Computed values

Task: estimate the r2SCAN+D3(BJ) result for P_S (site 1 of 2) in AsS (space group P212121, no. 19) (substitution level 1/16).
Answer: a-axis lattice constant 5.507 Å, unit-cell edge length b 8.387 Å, unit cell dimension c 9.571 Å, mean dopant–neighbour distance over the 2 closest atoms 2.316 Å and volume change per atom -0.356 %